Computed values

Pb4P2IBr [P2/m] / PBEsol+SOC (remark: without LO-TO splitting) / highest phonon wavenumber at q = 0 (without LO–TO splitting): 235 cm^-1
FeAuF₆ [#148] / MACE-MPA-0 (machine-learned potential) (remark: without LO-TO splitting) / highest phonon wavenumber at q = 0 (without LO–TO splitting): 573 cm^-1
Hg₄STe₃ [#12] / MACE-MPA-0 (machine-learned potential) (remark: without LO-TO splitting) / highest phonon wavenumber at q = 0 (without LO–TO splitting): 133 cm^-1
La₂ZrTaGe₂ [#71], keeping the La₂HfZrGe₂ lattice / DFT-PBEsol (remark: without LO-TO splitting) / highest phonon wavenumber at q = 0 (without LO–TO splitting): 199 cm^-1
Na₂SrSnBr₆ [#146] / DFT-r2SCAN (remark: without LO-TO splitting) / highest phonon wavenumber at q = 0 (without LO–TO splitting): 160 cm^-1
CaCdZnTe₂Se [#5] / DFT-PBEsol (remark: without LO-TO splitting) / highest phonon wavenumber at q = 0 (without LO–TO splitting): 235 cm^-1
double perovskite LiLa₂NbO₆, shear strain of +3% between the [001] and [010] directions / DFT-PBEsol (remark: without LO-TO splitting) / highest phonon wavenumber at q = 0 (without LO–TO splitting): 706 cm^-1
TlHF₂ [#166], uniaxial strain ∥ [0001]: +1%, transverse dimensions constant / DFT-PBEsol (remark: without LO-TO splitting) / highest phonon wavenumber at q = 0 (without LO–TO splitting): 1433 cm^-1